[r2SCAN+SOC] BaMg2Si2 [I4/mmm, No. 139], K dopant on a Ba site, 1 in 5: electronic DOS in a window of about ±0.4 eV centered on the Fermi energy = 0.196 states/eV per atom
[HSE06] BaCu2O4 [I41/a, No. 88], Cl dopant on an O site, 1 in 16 (remark: doubtful): calculated widest DOS gap near the Fermi level E_F = 1.326 eV
[PBEsol] Au3In(001) slab [Pmmn, No. 59], 20.5 Å film: electronic DOS in a window of about ±0.2 eV centered on the Fermi energy = 0.295 states/eV per atom
[HSE06] MgSe [Pmmn]: a-axis length = 4.226 angstrom, unit-cell parameter b = 12.99 angstrom, c-axis lattice parameter = 6.211 angstrom
[HSE06] Ni3PtSi5 [P3m1, No. 156], neutral Ni vacancy (next to 1 Pt and 7 Si), 36-atom cell, from the pure elements (remark: doubtful: it includes the strain energy of another functional's geometry): E_f = 2.12 eV
[optB88-vdW] GeTiV [I4/mmm, No. 139]: electronic DOS in a window of about ±0.2 eV centered on the Fermi energy = 0.611 states/eV per atom
[r2SCAN] AsCrPd(010) slab [Pnma, No. 62], 3.8 Å film: electronic DOS in a window of about ±0.2 eV centered on the Fermi energy = 0.549 states/eV per atom, spin polarization around the Fermi energy = 19.98 %, maximum atom-resolved spin moment = 3.674 Bohr magnetons
[r2SCAN+D3(BJ)-ATM] B2 ScZn(110) slab [Pm-3m, No. 221], 4.7 Å film: work function = 3.72 eV
[r2SCAN+rVV10] Ge2HfNi3(10-10) slab [P63/mmc, No. 194], 10.5 Å film (remark: doubtful: it includes the strain energy of another functional's geometry): surface energy σ = 2.03 J/m^2
[PBEsol+D3(BJ)] RbKMg2BiSb [Imm2]: calculated band gap = 0.75 eV
[PET-OMat-S (machine-learned potential)] Ag7AuTi4 [I4mm, No. 107] (remark: doubtful: the cell and its end members may not have kept one structure): mixing enthalpy with respect to P4/nmm TiAg2 and P4/nmm TiAu2 = 13.13 meV atom⁻¹
[r2SCAN] La4Mg4N4OS3 [Cm, No. 8]: volumetric mass density = 4.453 g/cm^3, mean distance to the closest neighbouring atom = 2.201 angstrom, a-axis length = 12.40 angstrom, unit-cell parameter b = 7.560 angstrom, c-axis lattice parameter = 8.870 angstrom, ∠(a, c) of the conventional cell = 132.6 degrees
[PBEsol] chalcopyrite CuGaTe2 [I-42d, No. 122], Li dopant on a Cu site, 1 in 8: energy of substitution = -1.30 eV
[MACE-MPA-0 (machine-learned potential)] orthorhombic GdO3V(100) slab, 8.4 Å film (remark: not the ground state): surface energy σ = 1.29 J/m^2
[r2SCAN+SOC] Na2UI6 [R-3], sheet, 1 layer: E_vac − E_CBM = 5.38 eV
[PBEsol] wolframite-type O4ScTa: mean atomic volume = 11.5 Å^3/atom
[MS1] In2Pd9Sb [P4/mmm, No. 123]: electronic DOS in a window of about ±0.4 eV centered on the Fermi energy = 0.604 states/eV per atom
[HSE06] GaP [R-3m, No. 166]: calculated min. direct gap = 1.980 eV; vs experiment: GaP (zincblende, F-43m): smallest direct gap 2.78 eV (300 K)
[HISS] CoGaSn [F-43m, No. 216], Si dopant on a Ga site, 1 in 8: electronic DOS in a window of about ±0.4 eV centered on the Fermi energy = 0.423 states/eV per atom
[r2SCAN+rVV10] Mg3N2 [Ia-3, No. 206], Ge dopant on a N site (site 2 of 2), 1 in 16: energy of substitution = 5.52 eV
[MGGAC] Al3Cu2 [P-3m1, No. 164], Sn dopant on a Cu site, 1 in 12: electronic DOS in a window of about ±0.4 eV centered on the Fermi energy = 0.241 states/eV per atom
[PBEsol] InMoO4 [I41md, No. 109]: net magnetic moment μ = 0.15 μB per atom
[r2SCAN] ordered Ga0.5Al0.5Bi(11-20) slab [R3m, No. 160], 6.7 Å film: calculated band gap = 0.00 eV
[HSE06] BMg(11-20) slab [R-3m, No. 166], 9.4 Å film (remark: doubtful: it includes the strain energy of another functional's geometry): surface energy σ = 1.74 J/m^2
[r2SCAN] ordered Ba0.5Ca0.5Ni2Ge(11-20) slab [P-6m2, No. 187], 6.1 Å film: calculated band gap = 0.00 eV
[LDA] CoRuSi3V [R3m, No. 160], neutral Ru vacancy, 24-atom cell, from the pure elements (remark: doubtful: it includes the strain energy of another functional's geometry): E_f = 1.68 eV
[r2SCAN] MgTiZn2(110) slab [Fm-3m, No. 225], 6.7 Å film: surface energy σ = 1.33 J/m^2
[r2SCAN+rVV10] CoCu(11-20) slab [R-3m, No. 166], 5.0 Å film (remark: doubtful): spin polarization around the Fermi energy = -38.60 %
[HSE06+BSE] CuOSSc(100) slab [P4/nmm, No. 129], 3.6 Å film: ground-state direct-exciton binding energy = 1.286 eV, optical gap (lowest bright exciton) = 1.248 eV
[r2SCAN+D3(BJ)+SOC] AuRbSe(100) slab [Cmcm, No. 63], 13.5 Å film: surface energy σ = 0.30 J/m^2
[PET-OMat-S (machine-learned potential)] RhCu5 [P4/mmm], (110) surface, 5.5 Å film: surface energy σ = 1.71 J/m^2
[HISS] MoP4TaW2 [P-6m2, No. 187]: electronic DOS in a window of about ±0.4 eV centered on the Fermi energy = 0.300 states/eV per atom